With revPBE0, we obtain for Zr_Hf in HfPt2S6 (space group R-3, No. 148) (1 in 4) a calculated largest energy gap near the Fermi level of 2.902 eV and a calculated occupied-unoccupied gap of 2.902 eV.